Simulation summary

Hf2ZrTiS8 [P2/m], sheet, 1 layer; PBE+D3(BJ); electron affinity: 5.6 eV
HfZr2S6 [P-3m1], (0001) surface, 8.7 Å film; r²SCAN; ionization potential: 5.7 eV
trigonal GeSi [P3m1], neutral silicon vacancy (V(Si)) (site 3 of 6), 36-atom cell, Si-rich; MACE-MPA-0 (machine-learned potential); defect formation energy: 2.1 eV
CdTe (cadmium telluride), (110) thin film, about 9 Å thick; PBEsol; calculated smallest direct gap: 1.323 eV
rhombohedral CdS (cadmium sulfide) [R3m], gold replacing cadmium (Au(Cd)), under -0.75% of biaxial strain in the (111) plane, 1 in 16; r²SCAN; substitution energy: 2.8 eV
trigonal PdNiSi (palladium nickel silicide) [P31m], neutral nickel-on-palladium antisite defect (Ni(Pd)), 27-atom cell, from the pure elements; MACE-MPA-0 (machine-learned potential); defect formation energy: 0.4 eV
triclinic CoGe4Ru7Si4 [P1], close pair; PBE (remark: doubtful: the reference from which the result counts may be unsound); interaction energy of the pair (negative for attraction): -0.090 eV
rutile-type O2Si, antimony replacing silicon (Sb(Si)), 1 in 8; PBEsol+D3 (remark: doubtful: it includes the strain energy of another functional's geometry); substitution energy: 8.4 eV
monoclinic C5GePb2Si4 [Cm]; r²SCAN; energy of formation: 0.5 eV per atom
NbVO5 [Cm], Sn substituting for Nb, 1 in 4; r²SCAN (remark: doubtful); net spin moment of the cell: 0.335 μB; largest spin moment on one atom: 0.058 μB
trigonal ScInN2 (scandium indium nitride) [P3m1]; LDA; energy of formation: -1.2 eV per atom
orthorhombic ScTaNb2Re2 intermetallic [Imm2]; PBE; mean distance from Ta to its 6 nearest neighbours: 3.098 Å